Computed values

- Ti-Nb-Al compound Ti₄Nb₃Al₉ (P4/mmm): LDA density of states within about 0.4 eV of the Fermi energy 0.654 states/eV per atom